HSE06 hybrid DFT predicts that rhombohedral B₄C has a calculated minimum direct band gap of 2.527 eV. In the lab, it shows a band gap of 2.09 eV (boron carbide, exact stoichiometry not stated; later revised value).
DFT (PBE) predicts that orthorhombic Fe₂Pt₃Ni₃ in Cmmm, no. 65 ([010] axis strained uniaxially by -1.5%) has a lattice parameter a of 7.627 Å, a unit-cell parameter b of 7.493 Å, a cell length c of 3.667 Å, a mass density of 13.84 g/cm³, a ⟨dNN⟩ of 2.595 Å and a minimum first-shell distance around Pt of 2.623 Å.
DFT (PBEsol) predicts that a sheet of VWS2Se2 (on the lattice of NbWS2Se2) has an electron work function of 5.66 eV.
DFT (PBE) gives tetragonal CaNi₂Si₂ in I4/mmm, no. 139 (at 6 GPa) an atomic volume of 14.8 Å3/atom.